Calculated properties

In the lab, MgS (Fm-3m) shows a cohesive energy of 739 kJ/mol (heats of formation). In the lab, MgS (NaCl type, Fm-3m) shows a density of 2.66 g/cm³. Within DFT (r2SCAN), MgS (P4/m) is found to have a theoretical density of 2.56 g cm⁻³, an energy relative to competing phases of 48 meV atom⁻¹ and an E$_{coh}$ per atom of 3.96 eV per atom.